Task: estimate the PBEsol result for GaBi (space group Fm-3m) (remark: without LO-TO splitting).
Answer: highest Γ-point phonon frequency 115 cm⁻¹

Task: estimate the MS1 result for CsYIn₂Br₆ (space group #146).
Answer: CBM effective mass 1.99 m_e

Task: estimate the r²SCAN+rVV10 result for ZnWF₆ (space group #148).
Answer: volume per atom 12.4 Å^3/atom

Q: What does PBEsol give for HfPS (space group #129)?
A: The enthalpy of formation is -1.28 eV/atom.